Computed values

r²SCAN gives interstitial Cl in NiSi (Pnma) (most stable site, Cl takes a site of Si and pushes that atom out, Cl next to 6 Ni and 3 Si, one Si atom moved from its own site to a site of Ni, host Ni displaced off the lattice sites) a d_min(Cl-Ni) of 2.34 angstrom, a d_min(Cl-Si) of 2.64 angstrom and a Cl–vacancy distance (vacancy on the nearest ideal Si site) of 0.07 angstrom.
r²SCAN gives Cl substituting for Ni at the Σ3 (111)[1-10] symmetric tilt grain boundary in CsCl-type NiAl (1.76 solute atoms per nm²) a minimum Cl–Ni separation of 2.10 angstrom, a minimum Cl–Al separation of 2.36 angstrom, a chlorine solute charge by Bader partitioning of -1.04 e and a segregation-induced normal expansion of the grain boundary, relative to the undecorated boundary of 0.19 angstrom.